Computed values

Compound, Space group, Functional, Remark, Mixing energy relative to Ba₃La₄O₉ and Sr₃La₄O₉ in the R3 structure [meV atom⁻¹]
barium strontium lanthanum oxide (BaSr₂La₄O₉), R3, HSE06, doubtful: it includes the strain energy of another functional's geometry, -0.672